crystal  case  theory  remark  Hf 4f7/2 chemical shift referenced to the substrate's own Hf 4f7/2 line [eV]
hydroxylated monoclinic HfO2 (001) facet with 7.6 μ-OH groups per nm²  surface Hf atom (bonded to 6 O, and to O of the adsorbate; 1.0 Å below the adsorbate-free surface's top heavy atom) beside the adsorbed product of the step O-H* + O-MoO2Cl* → (O)2MoO2* + HCl (earlier: MoO2Cl2 binds at O-H and loses Cl as HCl), at a coverage of 0.95/nm²  PBEsol ΔSCF on r²SCAN+rVV10 geometries  its lab check passed, but had no case like this; the product may have lower forms; less sure for a transition metal in a compound  -0.01